Computed values

r²SCAN run on threefold-coordinated Ge atom with one dangling bond and three Ge neighbours, near the interface between Al2O3 and Ge(001), 0.6 Å into the Ge from interface 2, the lower (001) face of Ge against Al2O3, total charge 0, reaction: Ge-H → bare Ge + H in a nearby bond (remark: one path at one site in one model; only H's modes are counted; not checked against measurements) finished: change in forward barrier height due to zero-point energy, for hydrogen = -0.074 eV, change in forward barrier height due to zero-point energy, deuterated = -0.052 eV, zero-point contribution to the barrier of the back reaction with hydrogen = -0.046 eV, zero-point contribution to the barrier of the back reaction with deuterium = -0.033 eV, zero-point energy contribution to ΔE of reaction, with hydrogen = -0.027 eV, zero-point energy correction to the reaction energy, with deuterium = -0.019 eV
ωB97M-V/SMD//B3LYP-D4 with no outer waters run on complexation of aqueous RuO(OH)4 by C6H8O7 to form RuO2(C6H6O7)(H2O) plus 2 H2O, ligand, in any protonation state: citrate (remark: not checked against measurements, and ωB97M-V/SMD's mean absolute error on binding constants is 9.3 log units) finished: logarithmic equilibrium constant log K at 25 °C = 1.4, standard reaction free energy ΔG° at 25 °C = -7.7 kJ mol⁻¹
HISS run on three-coordinate Al bonded to three C atoms in place of a dangling-bond Si near the boundary between SiO2 and the ±(0001) faces of 4H-SiC, 0.8 Å deep in 4H-SiC, interface 1, Si-face (0001) 4H-SiC/SiO2 (remark: one site in one model; one charge is only metastable; the same calculation in HSE06 missed its lab check) finished: position of the 0/-1 charge transition level relative to the valence-band maximum of 4H-SiC = 4.05 eV
r²SCAN+rVV10 run on fluorinated α-Al2O3(0001), with 10.2 F per nm², ligand transfer F* + Sn(acac)2 → acac* + SnF(acac), which hands acac to a top Al atom (originally bonded to 2 O and 2 F), 1.37 nm² cell (remark: not checked against measurements; the starting site has a lower form) finished: ΔE_min of the bound states found relative to the separated reactants = -3.40 eV, energy of the separated products relative to the most strongly bound state found = 1.93 eV
r²SCAN on r²SCAN+rVV10 geometries run on non-crystalline CaMgSi2O6, reaction Ca-O + NH3 → Ca-NH2 + H-O of one molecule with one Ca-O bond, single Ca–O bond (2.31 Å) chosen for low TS and product energies, attacked Ca with 6 O neighbours, leaving O with 1 Si and 2 Ca neighbours at angles of 108° and 132° to the bond (remark: barely checked against measurements; a learned potential made the glass; other bonds change too; probably about 0.2 eV too low, to judge by coupled cluster on molecules; the search is unsure in glasses with a metal; the attacked bond doesn't fully break) finished: energy of the activated complex relative to the free gas and the bare glass = 0.89 eV
rev-vdW-DF2//r²SCAN+rVV10 run on otherwise clean Si(001)-2×1, reaction Si2H5* → SiH2* + SiH3* (decomposition of an adsorbed fragment; the group's SiH3 moves to a surface Si atom that is three or more bonds from its site, and its Si atom bonds to a surface Si atom that is two bonds from its site) at the two atoms of one dimer (Si-Si2H5 and Si-H), 2.36 nm² cell (remark: not checked against measurements; a state with two lone dangling bonds may have a lower, spin-polarized form; other bonds change too; the reference surface relaxed to a lower form) finished: reaction energy, E(products) − E(reactants) = -0.35 eV
PBE0-D3(BJ)//ωB97X-D3(BJ) run on the gas-phase ligand exchange NbI5 + Al(C2H5)3 → Nb(C2H5)I4 + Al(C2H5)2I (remark: not checked against measurements) finished: enthalpy change of the reaction at 298 K = -53.4 kJ mol⁻¹
HSE06 (partly with r²SCAN force constants) + T-matrix and Boltzmann transport run on c-indium oxide, P interstitial defect, q = +5, without phonon-carrier scattering (remark: the same calculation in r2SCAN missed its lab check on dopants that give free carriers; the defect's scattering is probably a little low; rough, as it's largely extrapolated to long waves; rough, as an atom is too loosely held to be harmonic) finished: lattice thermal conductivity (LTC) with 1 × 10^21 defects/cm^3 at T = 300 K = 2.20 W/(m·K)
G0W0@ωB97X-D3(BJ)//ωB97X-D3(BJ) run on gaseous InMe(nPr), name: methyl(propyl)indium (remark: not checked against measurements) finished: binding energy of occupied level 1, counted from the highest, with levels of like energy grouped = 6.8 eV, binding energy of occupied level 2, counted from the highest, with levels of like energy grouped = 8.5 eV, binding energy of occupied level 3, counted from the highest, with levels of like energy grouped = 9.1 eV, binding energy of occupied level 4, counted from the highest, with levels of like energy grouped = 11.8 eV, binding energy of occupied level 5, counted from the highest, with levels of like energy grouped = 12.0 eV, binding energy of occupied level 6, counted from the highest, with levels of like energy grouped = 12.1 eV
HSE06 run on V_Ga close to the coherent Al0.5Ga0.5N/GaN(0001) heterointerface, Al0.5Ga0.5N strained to GaN, 1.0-Å depth in GaN relative to interface 1, (0001) (Ga-polar) GaN face adjoining Al0.5Ga0.5N, bonded to 4 N atoms (remark: one site in one model; the defect moves or rebonds away from this site) finished: net spin magnetic moment in charge state +3 = 0.00 Bohr magnetons, d_min(N–N) across the vacancy, q = +3 = 1.53 Å
r²SCAN run on amorphous InGaZnO4, In atom (bonded to 5 O; to 6 O without the defect; 2.81 Å from the defect) at an O vacancy with one H 2.6 Å away (charge -1; as H on metal; the missing O was bonded to 1 In, 1 Ga and 1 Zn; the metals nearest to the vacant site are In at 1.5 Å, Ga at 1.6 Å, Ga at 2.6 Å, Ga at 3.5 Å and Ga at 3.6 Å) (remark: not checked against measurements; a learned potential made the glass; the structure isn't a minimum in HSE06; metals trap two of the electrons, and in HSE06 such forms are almost never as stable as charge +1; without the cell's charged background, about 0.2 eV higher per unit of positive charge; with the core hole its sign may differ) finished: In 1s XPS binding energy shift (initial-state approximation) referenced to the mean of all In sites in the defect-free film = 0.36 eV, In 1s binding energy shift without final-state effects, relative to the same atom in the absence of the defect = 0.32 eV
HSE06 run on ordered Hf0.5Zr0.5O2 (Pc, No. 7), substitutional S on the O site, O site, 2 Hf + 1 Zr neighbours at a mean 2.11 Å, net moment 1 μB at charge +3 and 0 μB at charge +2, metastable form at charge +2 (remark: one charge is never the lowest (negative U); the carrier changes its orbital on the way; the host also self-traps holes; such barriers missed their lab check, and real ones can be far lower) finished: Marcus activation energy for hole capture by the defect in charge state +2 = 0.05 eV
ωB97M-V//ωB97X-D3(BJ) run on abstraction reaction Si(OCH3)4 + NH2 → Si(OCH2)(OCH3)3 + NH3 in the gas phase (remark: this method missed its lab check on activation energies) finished: activation enthalpy at 298 K relative to the separated reactants on the doublet surface = 23.0 kJ mol⁻¹
HSE06 run on SiO2 on Si(001) under 1.5% biaxial compression, Si atom (bonded to 3 Si at 2.31 to 2.33 Å; 2.5 Å from the defect's centre; 3.6 Å into the Si from the interface) at a Si vacancy (charge +1; spin moment 1 μB; 2.1 Å into the Si from the interface) in a stack (remark: one small model of the interface) finished: Si IAO charge (ground state) = -0.05 e
HISS run on zinc blende cadmium telluride (F-43m, No. 216), Te self-interstitial, spin-polarized, total moment 1 μB at charge state +1 and 0 μB at charge state 0 (remark: from an extrapolated curve; such barriers missed their lab check, and real ones can be far lower) finished: classical barrier to hole trapping by the defect in charge state 0, from configuration-coordinate curves = 0.03 eV
ωB97M-V with measured sublimation enthalpies and rev-vdW-DF2's formation energy of the solid run on reaction Sc(acac)3(g) + SiH4(g) → ScSi(s) + 9/2 C2H2(g) + 6 CO(g) + 8 H2(g), acac: acetylacetonate (remark: this method missed its lab check) finished: ΔrH(298 K) = 20.96 eV
a mean-field microkinetic model on rev-vdW-DF2 (worse than guessing on published processes) run on thermal ALD of RhSi on Si-terminated MnP-type RhSi(011) (axes b < a < c) from Rh(C2H4)2Cp, then SiH4, then H2, doses: 10 Pa for 2 s then 100 Pa for 10 s then 100 Pa for 10 s, with 5 s purges (remark: this model missed its lab check; the model has no sink for the precursor's carbon, so any that stays limits growth; rests on which adsorbates are assumed to crowd each other; the precursor may go on decomposing, so the real window may end far lower; the film may be impure; the window has gaps; near this end, the deposit may be partly another silicide or the metal) finished: T_min of the ALD window (scan range 50–400 °C) = 275 °C
RPBE molecular dynamics run on pristine Cu(111), one impact of a neutral 50 eV Ar atom, 0 K slab, normal-incidence trajectory whose line lies 0.71 Å and 1.90 Å from two Cu atoms at the top (remark: not checked against measurements; one trajectory, not a mean) finished: number of original slab bonds still broken between the remaining atoms after relaxation = 30, new-bond count of the slab between retained atoms, after relaxing = 15
HSE06 run on zinc blende aluminum phosphide, substitutional Gd on the Al site (remark: a charge may not be stable) finished: maximum stable charge state, q_max = 2 e
transition-state theory with Eckart tunneling on ωB97M-V//ωB97X-D3(BJ) run on CoCl2 + SiHCl3 → Co(SiCl3)Cl + HCl (silylation, gas phase) (remark: not checked against measurements) finished: log10(k∞/cm³ molecule⁻¹ s⁻¹) at 100 °C = -31.9, log10(k∞/cm³ molecule⁻¹ s⁻¹) at 200 °C = -27.9, log10(k∞/cm³ molecule⁻¹ s⁻¹) at 300 °C = -25.3, log10(k∞/cm³ molecule⁻¹ s⁻¹) at 400 °C = -23.4
rev-vdW-DF2 run on CH3CH2O adsorbed on Ru(0001) precovered with 9.8 O per nm², 1.02 nm² cell (remark: this method missed its lab check on clean surfaces) finished: formation energy relative to CH4(g), H2O(g) and H2(g) = 1.08 eV, coverage-induced change in adsorption energy from the clean surface (positive if weaker) = 0.38 eV
HSE06-D3(BJ)//r²SCAN+rVV10 run on β-Si3N4(0001) with 6.0 NH2 and 6.0 NH per nm², etch step (*N)2(*NH)Si(CF3) + HF(g) → (*N)2SiF(CF3) + *NH2 (HF breaking the Si-N back bond (to *NH)), 1.50 nm² cell (remark: not checked against measurements) finished: initial-state adsorption energy Ead (negative for binding) = -0.74 eV
LAK with a full core hole on r²SCAN geometries run on amorphous In-Ga-Zn oxide (In:Ga:Zn = 2:1:2), O atom (of a hydroxyl; neighbours Zn at 2.07 Å (which has 4 O), In at 2.13 Å (6 O), In at 2.19 Å (5 O); H at 0.998 Å; 1.0 Å from the defect) at interstitial H (charge +1; as a hydroxyl; nearest metals Zn at 2.4 Å, Zn at 2.4 Å, In at 2.5 Å, In at 2.6 Å and Ga at 2.7 Å), 1 eV broadening, energy scale calibrated to ZnO's measured peak (remark: not checked against measurements; a learned potential made the glass) finished: O K-edge absorption cross section at the 1st of 2 peaks = 0.89 Mb, maximum cross-section σ_max of O K-edge absorption peak 2 of 2 = 1.62 Mb
r²SCAN+rVV10 run on bare rutile SnO2(110), etch step *SnBr + HBr(g) → *SnBr-Br + H (on 1 O) (HBr splitting its H-Br bond; once the site has reacted with 1 HBr), 1.29 nm² cell (remark: not checked against measurements; a higher saddle may lie on the way; sensitive to the slab's thickness; the saddle covers only a later part of the step) finished: forward barrier from the adsorbed state = 0.26 eV, saddle-point energy relative to the separated-reactant asymptote = -0.17 eV, largest energy rise from any state to a later one on the reaction profile (overall barrier) = 0.26 eV